Calculated properties

[SevenNet-0 (machine-learned potential)] Ga3AlN3As in Pm, monoclinic, biaxially strained by +2.4% in the (001) plane: V/N = 14.4 A^3/atom
[r²SCAN+D3(BJ)] Sn3SeS5 in R3, -0.75% uniaxial strain along [11-20]: strain averaged over the two transverse directions = 0.196 %
[DFT-PBEsol] Cs3Li3P2 in R-3m, rhombohedral: E_form = -0.43 eV/atom
[HISS] ZrTa2C in Cmmm, orthorhombic: calculated E_gap = 0.00 eV